First-principles data

* CuGaMgSe₃ (#8): PBEsol elastic Debye temperature θD 250.9 K
* Ag2RaSiS4 (I-42m): PBEsol elastic Debye temperature θD 203.7 K
* GaIn3As2PSb (Cm): PBEsol elastic Debye temperature θD 249.4 K
* Al₂Te₃ (aluminum telluride) (#44): PBEsol elastic Debye temperature θD 198.7 K
* Cd5HgS4Se2 (P3m1): PBEsol elastic Debye temperature θD 192.8 K
* YNiGa2 (R-3m): PBEsol elastic Debye temperature θD 355.5 K
* Cu₂IrMg (#123): PBEsol elastic Debye temperature θD 346.3 K
* InLaScZn (#216): PBEsol elastic Debye temperature θD 248.6 K